Simulation summary

## Ca5Mn4O9 in Cm
r²SCAN+U shifted to the HSE06 gap results
refractive index at long wavelengths: 1.93
electronic permittivity: 3.73
refractive index at 589 nm: 1.97
birefringence at long wavelengths: 0.011
birefringence at 589 nm: 0.012
Abbe number: 34